ordered Si0.5Ge0.5 (P-3m1) (+3% biaxial strain in the (0001) plane, other dimensions held) was studied in PBEsol, where its E_strained − E_unstrained equals 22.83 meV per atom and its mean in-plane stress σ∥ (positive = tensile) equals 5.446 GPa. Within non-SCC DFTB (tight binding), alpha-quartz silica (+3% biaxial strain in the (0001) plane, other dimensions held) is found to have an E_strained − E_unstrained of 4.988 meV per atom and a mean in-plane stress σ∥ (positive = tensile) of 2.059 GPa. Within MACE-MPA-0+D3(BJ) (machine-learned potential), rutile SnO2 (P42/mnm) (-3% biaxial strain in the (001) plane) is found to have an E_strained − E_unstrained of 20.56 meV per atom and a mean in-plane stress σ∥ (positive = tensile) of -9.304 GPa. Within PBEsol, LiBGeO4 (I-4) (+0.8% biaxial strain in the (001) plane) is found to have an E_strained − E_unstrained of 0.363 meV per atom and a mean in-plane stress σ∥ (positive = tensile) of 1.047 GPa. HgF2 (Fm-3m) (-1.6% uniaxial strain along [111]) was studied in PBE+D3(BJ), where its E_strained − E_unstrained equals 0.287 meV per atom and its uniaxial stress σ (positive in tension) equals -0.530 GPa. Within EAM (force field), the Zr-Ag compound Zr2Ag (I4/mmm) (-0.75% biaxial strain in the (001) plane) (remark: doubtful: it relaxed to a cell whose proportions differ from the given one's by over 8%) is found to have an E_strained − E_unstrained of 0.144 meV per atom and a mean in-plane stress σ∥ (positive = tensile) of -0.143 GPa. Within PET-OMAD-S (machine-learned potential), alpha-tin (Fd-3m) (+1.5% biaxial strain in the (110) plane) is found to have an E_strained − E_unstrained of 3.682 meV per atom and a mean in-plane stress σ∥ (positive = tensile) of 1.086 GPa. hexagonal tantalum diboride (-1% biaxial strain in the (11-20) plane) was studied in PET-MAD-S 1.6 (machine-learned potential), where its E_strained − E_unstrained equals 3.309 meV per atom and its mean in-plane stress σ∥ (positive = tensile) equals -5.731 GPa. Al2InP2As (I-4m2) (+3% biaxial strain in the (001) plane, other dimensions held) was studied in PET-OMAD-S (machine-learned potential), where its E_strained − E_unstrained equals 19.15 meV per atom and its mean in-plane stress σ∥ (positive = tensile) equals 4.216 GPa. Within PET-OMat-S+D3(BJ) (machine-learned potential), cubic cadmium telluride (-2% uniaxial strain along [111]) is found to have an E_strained − E_unstrained of 1.684 meV per atom and a uniaxial stress σ (positive in tension) of -0.821 GPa. griceite (lithium fluoride) (+2% biaxial strain in the (111) plane, other dimensions held) was studied in PBEsol, where its E_strained − E_unstrained equals 2.480 meV per atom and its mean in-plane stress σ∥ (positive = tensile) equals 3.468 GPa. Within GFN1-xTB (tight binding), silicon carbide (P3m1) (+2% uniaxial strain along [1-100]) is found to have an E_strained − E_unstrained of 4.724 meV per atom and a uniaxial stress σ (positive in tension) of 6.555 GPa.